Crystal & Symmetry & Case & Theory & Remark & Result \\
\hline
L12 FePd$_{3}$ & - & Ru$_\text{Fe}$ defect, 1 out of 8 & r²SCAN & - & density of states within about 0.4 eV of the Fermi level 0.764 states/eV per atom; spin polarisation near the Fermi level -50.50 %; largest spin moment on one atom 3.498 μB \\
Th2Pd2In & P4/mbm & (100) surface, 3.9 Å film & HSE03 & doubtful: it includes the strain energy of another functional's geometry & surface energy 1.5 J/m2 \\
InAl3As3Sb & Cm & (010) surface, 4.2 Å film & mBEEF & - & ionization energy 5.8 eV \\
HfFeIr2Co2Ga2 & P-4m2 & neutral Hf vacancy, 32-atom cell & PBEsol+DMFT & - & largest lasting moment of a d shell in the paramagnet 2.545 μB; largest instantaneous moment of a d shell 2.766 μB \\
In$_{3}$IrLa$_{3}$Sn$_{2}$ & P$\bar{6}$2m & - & HSE03 & - & elastic constant C33 132.2 GPa; elastic constant C44 61.85 GPa; Poisson's ratio (Hill average) 0.224 \\
SrTe$_{2}$ & I4/mcm & - & WC & - & theoretical band gap 0.2 eV \\
D019 Co$_{3}$Mo & - & Hf$_\text{Mo}$ defect, 1 out of 6 & MS-B86bl & doubtful: it includes the strain energy of another functional's geometry & substitution energy -1.1 eV \\
AlIn$_{5}$N$_{6}$ & P3m1 & Al$_\text{In}$[0] defect (site 4 of 5), 36-atom supercell, referenced to the pure elements & r²SCAN & - & formation energy -2.9 eV \\